Calculated properties

wurtzite Al0.75Sc0.25N with O on 6.25% of the anion sites and compensating vacancies on 2.08% of the cation sites, (0001) film at 0% biaxial strain, one quasi-random Al35Sc12N45O3 cell, uniform polarization reversal through the layered hexagonal structure / r²SCAN (remark: not checked against measurements) / transition-state energy for polarization switching, relative to the initial polar state 291.9 meV per formula unit / total energy change on polarization reversal with the dopant configuration frozen 10.7 meV per formula unit
Ge(100)-2×1 with each dimer capped by one OH and one H and all OH aligned along one side of the row, etch step (*Ge)2(*GeH)Ge(OH) + HBr(g) → (*Ge)2GeBr(OH) + *GeH2 (HBr breaking the Ge-Ge dimer bond), at the Ge that starts bonded to O at 1.80, Ge at 2.44, Ge at 2.45 and Ge at 2.51 Å, whose 2.51 Å bond breaks, 1.28 nm² cell / transition-state theory on RPBE//r2SCAN+rVV10 (remark: r2SCAN+rVV10 missed its lab check on barriers; a higher saddle may lie on the way; a proton is already shared or passed in the adsorbed state) / log10 k (k in s⁻¹, reaction from the adsorbed state, 25 °C) -8.4
Al at the coincidence interface of Cu(111) with two sheets of 2H-MoS2, one solute atom per 1.04 nm², matched at 19:12 surface cells, rotated by 6.6°, MoS2 strained by -0.2% and -0.2% / RPBE+D4 (remark: the same calculation in r2SCAN missed its lab check; an idealized interface, with no sites tried inside the MoS2) / Rice-Wang embrittlement energy per solute atom, signed negative for embrittlers and positive for cohesion enhancers, solute ending up on the Cu fracture surface -0.25 eV
Al0.25Ga0.75N grown pseudomorphically on GaN(0001), N vacancy (charge 0; spin moment 1 μB; 4.1 Å into the Al0.25Ga0.75N from the interface at the N face (000-1) of GaN; nearest its centre are Ga at 1.9 Å, Ga at 1.9 Å and Ga at 1.9 Å) in a stack / PBEsol on HSE06 geometries (remark: atoms' shifts narrowly missed their lab check; one small model of the interface; the alloy is an ordered stand-in) / defect-induced Ga 2p BE shift without final-state effects (one atom 1.9 Å from the defect center, lower signed value of the 2 site types there) 0.15 eV / defect-induced initial-state Ga 2p binding-energy shift averaged over 2 atoms 1.9 Å from the defect center (higher-valued of 2 site types at that distance) 0.30 eV / initial-state Al 2p XPS shift produced by the defect at a single atomic site 1.9 Å from its center 0.64 eV / initial-state N 1s XPS shift produced by the defect at a single atomic site 3.0 Å from its center 0.25 eV / ground-state (initial-state) N 1s binding-energy shift due to the defect, averaged over 2 atoms 3.1 Å from the defect's centre, 3rd highest in value of the 3 sorts at that distance 0.03 eV / defect-induced initial-state N 1s core-level shift averaged over 2 atoms at 3.1 Å from the defect centre, 2nd highest of the 3 groups at that distance 0.10 eV